First-principles data

compound & space group & case & functional & remark & result \\
\hline
monoclinic ZrO$_{2}$, space group P21/c, doped with indium (12.5% of cation sites) and containing 3.12% compensating oxygen vacancies & - & stress-free, Zr$_{28}$In$_{4}$O$_{62}$ SQS supercell, one configuration & r2SCAN+rVV10 & - & mean static dielectric constant at fixed strain 18.7; lowest principal static κ at fixed strain 16.1; second-largest principal static permittivity at constant strain 19.1; maximum principal static dielectric constant, strain-clamped 20.8 \\
the gas-phase dissociative electron attachment e⁻ + TiPhCl3 → TiPhCl2 + Cl⁻ & - & - & PBE0-D3(BJ)//ωB97X-D3(BJ) & not checked against measurements & thermochemical reaction threshold ΔE(0 K) 0.60 eV \\
hydroxylated monoclinic ZrO2(-111), with 4.5 bridging OH per nm², carrying the product of Mo(CO)6 → Mo(CO)5* + CO & - & reaction Mo(CO)5* + H2 → Mo(CO)5(H2) (which leaves the surface), at a gas pressure of 10 Pa, in a 1.33 nm² simulation cell & transition-state theory on HSE06-D3(BJ)//r2SCAN+rVV10 & not checked against measurements & Arrhenius activation energy for reaction from the adsorbed state (250 °C) 1.04 eV; log10 of the forward rate constant from the adsorbed state (s⁻¹) at 250 °C 2.5; log k$_{b}$ (base 10, backward reaction, s⁻¹) at 250 °C 10.3; Arrhenius activation energy for desorption of the gaseous product at 250 °C 0.71 eV; decadic logarithm of the rate constant for release of the gaseous product from the surface in s⁻¹ at 250 °C 11.3; log10 of the reactive sticking coefficient at 250 °C -10.5 \\
wurtzite GaN containing 50 at.% scandium relative to total cations & - & (0001) layer biaxially strained by +2%, one Ga$_{24}$Sc$_{24}$N$_{48}$ quasirandom cell, no configurational averaging & r2SCAN+rVV10 & - & average Z*$_{Born}$(Ga) for directions perpendicular to c 2.79 e; mean Z*$_{33}$ of Ga (3 ∥ c) 2.92 e; average Z*$_{Born}$(Sc) for directions perpendicular to c 3.07 e; mean Z*$_{33}$ of Sc (3 ∥ c) 3.46 e; average Z*$_{Born}$(N) for directions perpendicular to c -2.93 e; mean Z*$_{33}$ of N (3 ∥ c) -3.19 e \\
one indium atom incorporated in gamma-phase TiAl at the aluminum lattice site 5.5 Å below the (110) surface terminated by aluminum & - & indices given with respect to the four-atom unit cell & BEEF-vdW on rescaled rev-vdW-DF2 geometries & the same calculation in rev-vdW-DF2 missed its lab check on pure metals & In-on-Al defect formation energy E$_{f}$ (chemical potentials: gas-phase InH$_{3}$ − 3/2 H$_{2}$ for In, elemental solid for Al) -1.22 eV \\
two-atom system of uncharged H and Bi in free space & - & lowest-lying state found, classical elastic scattering, repulsive part of the interaction, vs. relative kinetic energy & scalar-relativistic ωB97M-V & not checked against measurements & momentum-transfer cross section at 100 eV 1.33 Å²; momentum-transfer cross section at 300 eV 0.647 Å²; momentum-transfer cross section at 1000 eV 0.250 Å²; momentum-transfer cross section at 3000 eV 0.0907 Å² \\
aqueous oxidation of the Si-Si bond of Si(OH)3-SiH3 (a cluster model of silicon) by peracetic acid with HF & - & microsolvated by 3 additional waters, 1 M etchant with its components preassociated, oxidation via a stepwise route & ωB97M-V/SMD//B3LYP-D4 & this method missed its lab check & ΔG$_{RC}$ relative to isolated reactants (T = 25 °C) 13.2 kJ mol⁻¹; G(TS1) − ΣG(isolated reactants) at 25 °C (Si–O bond formation and 2 H transfers) 67.2 kJ mol⁻¹; Gibbs free energy of the intermediate (adduct) relative to the separated reactants at 25 °C 65.9 kJ mol⁻¹; free energy of the second transition state (Si–O bond forming, Si–Si and O–O bonds breaking, hydrogen transfer) with respect to the isolated reactants at 25 °C 81.6 kJ mol⁻¹; G(product complex) − G(separated reactants) at 25 °C -538.5 kJ mol⁻¹ \\
bare Ru(0001) & - & H2O adsorbed on a full inhibitor layer of acetic acid (bound by AcOH → C2H3O2* + ½ H2; 7.6 per nm²), 1.57 nm² cell, gas at 10 Pa & transition-state theory on rev-vdW-DF2//r2SCAN+rVV10 & r2SCAN+rVV10 missed its lab check on layers' densities and losses; includes a rearrangement of the surface & log10 θ$_{mol}$,eq (fractional, non-reactive) at 250 °C -9.2 \\
gaseous SrCl2 & - & name: strontium dichloride & binary-encounter-Bethe (BEB) theory on Hartree-Fock orbitals with an ωB97M-V threshold & not checked against measurements & peak electron-impact total ionization cross section (TICS) 11.1 Å²; electron ionization (EI) cross-section peak energy 58 eV \\
an O vacancy with added Cl near the interface of amorphous Al2O3 on amorphous InGaZnO4 & - & 1.5 Å into the amorphous InGaZnO4 from interface 1 & DFT-r2SCAN & one site in one model; shallow levels aren't counted & stable charge state across the a-InGaZnO$_{4}$ band gap 1 e \\
two-atom system of uncharged H and Ar in free space & - & energetically most favorable electronic state identified & scalar-relativistic r2SCAN & - & HOMO eigenvalue at an interatomic distance of 0.05 Å -2.54 eV; HOMO eigenvalue at an interatomic distance of 0.07 Å -2.54 eV; HOMO eigenvalue at an interatomic distance of 0.1 Å -2.54 eV; HOMO eigenvalue at an interatomic distance of 0.125 Å -2.54 eV; HOMO eigenvalue at an interatomic distance of 0.15 Å -2.54 eV; HOMO eigenvalue at an interatomic distance of 0.2 Å -2.54 eV \\
pre-abstraction complex for WCl$_{6}$ + SiCl$_{3}$ → WCl$_{5}$ + SiCl$_{4}$ (gas phase) & - & doublet spin state & r2SCAN-D4//ωB97X-D3(BJ) & not checked against measurements; strong spin-orbit coupling is left out & relative enthalpy ΔH at 298 K (isolated reactants taken as zero) -9.5 kJ mol⁻¹ \\
gas-phase dissociative ionization e⁻ + PH2(OiPr) → PH2⁺ + OiPr + 2 e⁻ & - & - & CCSD(T)//ωB97X-D3(BJ) & not checked against measurements & thermochemical reaction threshold ΔE(0 K) 13.23 eV \\
gallium nitride & - & interstitial W, spin-polarized, total moment 1 μB at charge state +1 and 0 μB at charge state 0 & DFT-r2SCAN & the same atoms are lower as another defect & configuration coordinate displacement ΔQ for the +1/0 transition 2.47 amu^½ Å; ΔR$_{max}$ between charge states +1 and 0 0.11 Å \\
2×1-reconstructed clean Ge(001) surface at −3.0% biaxial in-plane strain & - & reaction SiH3CH3(g) → SiH2CH3* + H* (dissociative adsorption) at the two atoms of one dimer (bare Ge and bare Ge), 2.41 nm² supercell & r2SCAN+rVV10 & this method missed its lab check on barriers & activation energy from the adsorbed state 0.66 eV; TS energy vs. separated reactants 0.16 eV; reverse activation barrier E$_{a}$(rev) 1.76 eV; overall energy barrier (largest rise from any state to a later one) 0.66 eV \\
non-crystalline InGaZnO$_{4}$ & - & Zn atom (bonded to 4 O; to 5 O without the defect; 2.67 Å from the defect) at an O vacancy (charge +2; the missing O was bonded to 2 In and 1 Zn; nearest metals In at 2.2 Å, Ga at 2.4 Å, Zn at 2.7 Å, Ga at 3.0 Å and In at 3.0 Å) & DFT-r2SCAN & not checked against measurements; a learned potential made the glass; without the cell's charged background, about 0.2 eV higher per unit of positive charge; with the core hole its sign may differ & initial-state ΔBE(Zn 1s) vs. the Zn mean in the defect-free film -0.58 eV; Zn 1s binding energy shift without final-state effects, relative to the same atom in the absence of the defect -0.31 eV \\
amorphous indium zinc oxide with an atomic In:Zn ratio of 1:2 & - & In atom (bonded to 5 O; 3.26 Å from the defect) at interstitial H (charge -1; as H on metal; nearest metals Zn at 1.6 Å, In at 2.0 Å, Zn at 2.3 Å, Zn at 2.8 Å and In at 3.3 Å) & DFT-r2SCAN & such values missed their lab check, which had only other elements; a learned potential made the glass; usually not the lowest form at this charge & ¹¹⁵In quadrupolar coupling constant C_Q 95 MHz; electric-field-gradient (EFG) asymmetry η 0.40 \\
gaseous SnF2Br2 & - & name: dibromodifluorotin & ωB97X-D3(BJ) & - & tin–fluorine distance (centre to ligand) 1.892 Å; tin–bromine distance (centre to ligand) 2.402 Å; bond angle ∠(Br–Sn–Br) 115 °; Br-Sn-F bond angle 109 °; bond angle ∠(F–Sn–F) 105 ° \\
O dangling bond (backed by one Ge) near the interface of GeO2 on Ge(001) & - & 5.0 Å into the amorphous GeO2 from interface 2, total charge 0, reaction: O-H + H′2 → O-H′ + HH′ & r2SCAN+rVV10 & one path at one site in one model; not checked against measurements & E$_{a}$,fwd 2.77 eV; backward barrier 2.77 eV; ΔE = E$_{final}$ − E$_{initial}$ 0.00 eV \\
SiH2F2 adsorbed on Si-terminated NbSi2(10-12) & - & - & r2SCAN+rVV10//rev-vdW-DF2 & the same calculation in rev-vdW-DF2 missed its lab check; some starts fell apart, so it may be short-lived & energy of adsorption (negative = exothermic) -0.95 eV; E$_{f}$ [HF(g)/SiH$_{4}$(g)/H$_{2}$(g) reference] -3.56 eV \\
reaction cyclo[CCCHCHCHCH]* → CCHCHCHCHC* on Si-terminated C54-TiSi2(111) & - & - & harmonic transition-state theory on r2SCAN+rVV10//rev-vdW-DF2 & the same calculation in rev-vdW-DF2 missed its lab check on barriers; the surface itself rearranges; a much lower path may exist & 200 °C forward rate constant, log10(k/s⁻¹) -10.3; 300 °C forward rate constant, log10(k/s⁻¹) -6.3; 400 °C forward rate constant, log10(k/s⁻¹) -3.4; log₁₀ of the backward rate constant k$_{b}$ (s⁻¹) at 300 °C 2.5 \\
hexagonal MoTe$_{2}$ (2H, P63/mmc) with 12.5% Nb occupancy of the Mo site (1.6×10²¹ Nb atoms/cm³) & - & layered bulk crystal, periodic neutral dopants, pristine r2SCAN+rVV10 cell, no SOC & LAK on r2SCAN+rVV10 geometries & the same calculation in HSE06 missed its lab check & Drude effective mass for an equal density of holes in the rigid bands of the undoped host 1.38 mₑ; bare plasma energy for the same number of holes in the rigid bands of the undoped host 1.27 eV \\
A-lanthanum oxide & - & vacant La site, charge -2, spin 1/2, about Cs symmetry, nucleus: La with 7 O at 2.30 to 2.96 Å, 2.86 Å from the atom with the most spin, mean of 2 alike & DD-PBE0 on HSE06 geometries & this charge is never the stable one; the state is in doubt; the isotropic part lacks core polarization & A$_{iso}$(¹³⁹La) -24.3 MHz; lanthanum-139 axial hyperfine parameter b (with A∥ = a + 2b) -2.11 MHz \\
Li2PdAl & F-43m & - & r2SCAN + spin-orbit coupling & not checked against measurements & Drude plasma frequency squared, (ħω_p,D)² 57.4 eV² \\
bare Mo(110) surface & - & reaction Ru(tmm)(CO)3 → C7H5O3Ru* + H* (by C-H scission; Ru(tmm)(CO)3 = tricarbonyl(trimethylenemethane)ruthenium) at a full inhibitor layer of butanethiol (bound by BuSH → C4H9S* + ½ H2; 5.9 per nm²), surface cell area 1.54 nm² & r2SCAN+rVV10 & not checked against measurements; from a constrained structure, not a true saddle; the inhibitors move aside, over an unknown barrier & apparent activation energy relative to the separated reactants 3.45 eV; activation barrier from the adsorbed state 3.83 eV; ΔE$_{TS}$, inhibited minus uninhibited surface, each at its best site 8.64 eV \\
AlH$_{2}$(ads) → AlH(ads) + H(ads) on Al-terminated Al$_{3}$Ti(110) & - & - & optB88-vdW//rev-vdW-DF2 & this method puts whole depositions too far uphill & reaction energy E$_{rxn}$, non-interacting separate adsorbates 0.08 eV \\
the gas-phase ligand exchange TiF4 + AlCl3 → TiClF3 + AlCl2F & - & - & collision-limit rate theory on ωB97M-V//ωB97X-D3(BJ) & not checked against measurements; no saddle was found, and the real rate may be far lower & log10 of the upper-bound bimolecular rate constant in cm³/(molecule·s) at 100 °C (high-pressure limit) -9.8; log10 of the upper-bound bimolecular rate constant in cm³/(molecule·s) at 200 °C (high-pressure limit) -9.7; log10 of the upper-bound bimolecular rate constant in cm³/(molecule·s) at 300 °C (high-pressure limit) -9.6; log10 of the upper-bound bimolecular rate constant in cm³/(molecule·s) at 400 °C (high-pressure limit) -9.5 \\
BN & F-43m & interstitial H, charge 0, spin 1/2, about C3v symmetry, nucleus: N with 1 H at 1.05 Å and 3 B at 1.52 Å, 2.36 Å from the atom with the most spin & DFT-HSE06 & - & a$_{iso}$(¹⁴N) 58.6 MHz; dipolar hyperfine coupling T of ¹⁴N (A∥ = A$_{iso}$ + 2T) 10.6 MHz; ¹⁴N NQCC 0.24 MHz; EFG asymmetry (V$_{xx}$ − V$_{yy}$)/V$_{zz}$ 0.00; net spin within the atom's Voronoi cell 0.163 electrons; N$_{s}$↑ − N$_{s}$↓ in the atom's PAW sphere 0.020 electrons \\
amorphous indium gallium zinc oxide with an atomic ratio of In:Ga:Zn = 1:2:1 & - & O atom (bonded to 2 Ga; 3.09 Å from the defect) at an O vacancy (charge 0; the missing O was bonded to 3 Ga; nearest metals Ga at 1.6 Å, Ga at 1.6 Å, Ga at 2.4 Å, Ga at 3.2 Å and Zn at 3.4 Å) & LAK on r2SCAN geometries & such values missed their lab check; a learned potential made the glass & NQCC C_Q for ¹⁷O -5.23 MHz \\
CH$_{2}$C(N)CH$_{2}$O(ads) → CH$_{2}$C(CH$_{2}$)N(ads) + O(ads) on the Cu(111) surface & - & - & r2SCAN+rVV10//rev-vdW-DF2 & the same calculation in rev-vdW-DF2 missed its lab check & activation barrier relative to the adsorbed reactant 1.17 eV \\
B3-type Ga$_{0.75}$Sc$_{0.25}$N with B at 4.17% cation-site occupancy & - & stress-free, Ga$_{34}$Sc$_{12}$B$_{2}$N$_{48}$ SQS supercell, one configuration & r2SCAN+rVV10 & - & unit-cell volume per cation site 23.49 Å3 \\
near-interface Si dangling bond with two C and one N back-bonds at nitrided SiO$_{2}$ on 4H-SiC(11-20) & - & 0.6 Å into the 4H-SiC from interface 1, total charge 0, reaction: Si-H + H′2 → Si-H′ + HH′ & RPBE + transition-state theory with a kT/h prefactor & one path at one site in one model; an end point may not be fully relaxed; the same calculation in HSE06 missed its lab check & log₁₀ of the forward reaction rate (s⁻¹) including zero-point energy at 125 °C -11.1; log₁₀ of the forward reaction rate (s⁻¹) including zero-point energy at 400 °C -1.1; log10 k_−1 (k_−1 in s⁻¹, reverse step, ZPE-corrected) at 125 °C -7.1; log10 k_−1 (k_−1 in s⁻¹, reverse step, ZPE-corrected) at 400 °C 1.3 \\